Task: estimate the PBEsol on HSE06 geometries result for a vanadium-on-Ti substitution in anatase titanium(IV) oxide (I4₁/amd, No. 141) (charge 0, spin 1/2, about Cs symmetry, nucleus: V with 6 O at 1.77 to 2.08 Å, part of the defect and with the most spin) (remark: transition-metal guests' couplings missed their lab check; the orbital term is left out, and may be large).
Answer: A_iso(⁵¹V) -99.0 MHz and ⁵¹V anisotropic hyperfine coupling constant b (A∥ = A_iso + 2b) -86.1 MHz